Cu<sub>2</sub>Co<sub>2</sub>PtNi in P4/mmm | DFT-LDA | D(E) averaged from about 0.2 eV below to about 0.2 eV above E<sub>F</sub>: 1.215 states/eV per atom | spin polarisation near the Fermi level: -67.17 % | highest spin magnetic moment among all atomic sites: 1.664 Bohr magnetons
LaSn<sub>2</sub> in Fd-3m, in the LaIn<sub>2</sub> lattice | GGA-PBEsol | D(E) averaged from about 0.2 eV below to about 0.2 eV above E<sub>F</sub>: 0.767 states/eV per atom | orientationally averaged unscreened plasma frequency: 4.832 eV | direction-averaged ρλ: 13.21 10⁻¹⁶ Ω m²
TaPtSe<sub>3</sub>Te in Cm, biaxial ε<sub>∥</sub> = -3.6%, (100) plane | DFT-LDA (remark: doubtful: the average over energy may be far from the value at the Fermi level itself, and can even change the other way) | D(E) averaged from about 0.2 eV below to about 0.2 eV above E<sub>F</sub>: 0.583 states/eV per atom
CuAuIn in Imma | LDA (VWN) | D(E) averaged from about 0.2 eV below to about 0.2 eV above E<sub>F</sub>: 0.269 states/eV per atom
ordered Ti<sub>0.5</sub>Zr<sub>0.5</sub>SnBi in P4mm | GGA-PBEsol | D(E) averaged from about 0.2 eV below to about 0.2 eV above E<sub>F</sub>: 0.518 states/eV per atom | Hill-averaged shear modulus G<sub>H</sub>: 56.98 GPa | Young's modulus (Voigt–Reuss–Hill average): 140.4 GPa | single-crystal elastic constant C11: 147.4 GPa | single-crystal elastic constant C12: 72.92 GPa | single-crystal elastic constant C13: 44.90 GPa
NbWSbP in Imm2, on the lattice of NbWAsP | TM | D(E) averaged from about 0.2 eV below to about 0.2 eV above E<sub>F</sub>: 0.372 states/eV per atom | mean carrier speed at the Fermi energy: 5.178 10⁵ m/s
SrAl2PtPb in I4mm | GGA-PBEsol | D(E) averaged from about 0.2 eV below to about 0.2 eV above E<sub>F</sub>: 0.336 states/eV per atom | Hill-averaged shear modulus G<sub>H</sub>: 30.90 GPa | Young's modulus (Voigt–Reuss–Hill average): 81.09 GPa | single-crystal elastic constant C11: 119.6 GPa | single-crystal elastic constant C12: 28.73 GPa | single-crystal elastic constant C13: 61.43 GPa
Cr<sub>7</sub>Ge in Pm-3 | BEEF-vdW | D(E) averaged from about 0.2 eV below to about 0.2 eV above E<sub>F</sub>: 0.956 states/eV per atom
BaSr3Zn2 in P4mm, +2% uniaxial strain along [001] | AM05 | D(E) averaged from about 0.2 eV below to about 0.2 eV above E<sub>F</sub>: 0.849 states/eV per atom
InBSb2 in P-4m2, +0.8% uniaxial strain along [001] | TM | D(E) averaged from about 0.2 eV below to about 0.2 eV above E<sub>F</sub>: 0.136 states/eV per atom | E<sub>strained</sub> − E<sub>unstrained</sub>: 0.402 meV atom⁻¹ | uniaxial stress (+ tensile, − compressive): 0.581 GPa
ordered CaMgAu<sub>2</sub>Al<sub>0.5</sub>Ga<sub>0.5</sub> in C222, biaxial ε<sub>∥</sub> = -4.5%, (010) plane | MVS (remark: doubtful) | D(E) averaged from about 0.2 eV below to about 0.2 eV above E<sub>F</sub>: 0.399 states/eV per atom
NbNi<sub>2</sub> in P6/mmm | r²SCAN | D(E) averaged from about 0.2 eV below to about 0.2 eV above E<sub>F</sub>: 1.269 states/eV per atom | mean carrier speed at the Fermi energy: 3.383 10⁵ m/s
CaScNi<sub>2</sub>Al<sub>4</sub> in Amm2, in the YScNi<sub>2</sub>Al<sub>4</sub> lattice | HISS+SOC | D(E) averaged from about 0.2 eV below to about 0.2 eV above E<sub>F</sub>: 0.375 states/eV per atom
Hf<sub>4</sub>MoPd in P4/mmm, in the Ti<sub>4</sub>MoPd lattice | GGA-PBEsol | D(E) averaged from about 0.2 eV below to about 0.2 eV above E<sub>F</sub>: 0.883 states/eV per atom | orientationally averaged unscreened plasma frequency: 5.549 eV | ħω_p,ab: 5.900 eV | free-carrier plasma energy in the c direction: 4.770 eV | direction-averaged ρλ: 7.790 10⁻¹⁶ Ω m² | in-plane ρλ product: 6.734 10⁻¹⁶ Ω m²
HfPd<sub>2</sub>Sn in Fm-3m, in the LiPd<sub>2</sub>Sn lattice | HSE | D(E) averaged from about 0.2 eV below to about 0.2 eV above E<sub>F</sub>: 0.269 states/eV per atom | mean carrier speed at the Fermi energy: 6.856 10⁵ m/s
B2 RhAl in Pm-3m, +2% biaxial strain in the (111) plane | optPBE-vdW | D(E) averaged from about 0.2 eV below to about 0.2 eV above E<sub>F</sub>: 0.370 states/eV per atom | mean carrier speed at the Fermi energy: 4.718 10⁵ m/s | E<sub>strained</sub> − E<sub>unstrained</sub>: 11.11 meV atom⁻¹ | mean in-plane normal stress in the tension-positive convention: 6.663 GPa